We ran HSE06 hybrid DFT on the (110) surface of VW₂GeSi₅ [I4mm] (4.5 Å thick film) and found that its calculated energy band gap is 0.00 eV.
We ran HSE06 hybrid DFT on a slab cut parallel to the (100) plane of LaAuGaAl₂ (~9 Å thick ({100} of the parent tetragonal lattice), outermost Al replaced by Zn) and found that its calculated energy band gap is 0.00 eV.
When LiBa₂CuP₂ [P6̄m2] is calculated with HISS, the calculated energy band gap is 1.33 eV.
When the (010) surface of Co2V2O7 [C2/m] (8.5 Å film) is calculated with PBEsol+DMFT, the calculated energy band gap is 2.29 eV.
When the (100) surface of Cs₂Rb₂OAt₂ [I4/mmm] (5.7 Å thick film) is calculated with GGA-PBEsol, the calculated energy band gap is 1.41 eV.
We ran DFT-LDA on La₂O₃ [R3̄c] and found that its calculated energy band gap is 3.64 eV. Measurements on La2O3 (P-3m1) find a band gap of 6.0 eV (approximate).
We ran DFT-LDA on the (100) surface of Ni₂AuCu [I4̄m2] (3.7 Å thick film) and found that its calculated energy band gap is 0.00 eV.
We ran GGA-PBEsol on the (110) surface of SrCaSi [F-43m] (10.4 Å film) and found that its calculated energy band gap is 0.37 eV.
We ran GGA-PBEsol on the (100) surface of Mg₆AgAl [I4/mmm] (8.9 Å thick film) and found that its calculated energy band gap is 0.00 eV.
When Mo2VSe5Te [Cm] is calculated with HSE06+D3(BJ) (remark: doubtful), the calculated energy band gap is 0.50 eV.
When a slab cut parallel to the (110) plane of Mg₃RhCu₂ (≈9-Å-thick layer) is calculated with r2SCAN meta-GGA, the calculated energy band gap is 0.00 eV.
When the (101̄0) surface of Y₃Ni₂AuIn₃ [P6̄2m] (13.0 Å thick film) is calculated with HSE06 hybrid DFT, the calculated energy band gap is 0.00 eV.
When tolovkite (IrSbS) [P2₁3] is calculated with r2SCAN meta-GGA, the calculated energy band gap is 1.70 eV.
When the (001) surface of Pt6Cu5Sb [Immm] (11.9 Å film) is calculated with HSE06 hybrid DFT, the calculated energy band gap is 0.00 eV.
We ran PBEsol+DMFT on the (100) surface of SrMnIrP₂ [I4̄m2] (3.9 Å thick film) and found that its calculated energy band gap is 0.00 eV.
When the (100) surface of MgPbS₂ [C2/m] (22.5 Å thick film) is calculated with WC, the calculated energy band gap is 1.28 eV.
When the (111) surface of Zr₂Ir₆B [Fm3̄m] (4.6 Å thick film) is calculated with HSEsol, the calculated energy band gap is 0.00 eV.
We ran HSE06 hybrid DFT on the (001) surface of Ir₂Si [Pnma] (15.3 Å thick film) and found that its calculated energy band gap is 0.00 eV.
We ran RS-DDH on Ba₈SbAs₃H₄ [I4mm] and found that its calculated energy band gap is 1.24 eV.
We ran HSE12s on the (110) surface of Fe3Co2Pt4Ni [Pmm2] (6.4 Å film) and found that its calculated energy band gap is 0.00 eV.
When Ni₂PTe₂ [P6₃/mmc] is calculated with HSE06+D3(BJ), the calculated energy band gap is 0.00 eV.
When the (010) surface of BiInO₃ [Pna2₁] (8.4 Å thick film) is calculated with HSE06 hybrid DFT, the calculated energy band gap is 3.77 eV.
We ran HISS on the (110) surface of Ti₅Ru₃ [P4/mmm] (4.3 Å thick film) and found that its calculated energy band gap is 0.00 eV.
When the (001) surface of BaIrAs2 [Cmcm] (4.5 Å film) is calculated with HSE06 hybrid DFT, the calculated energy band gap is 0.00 eV.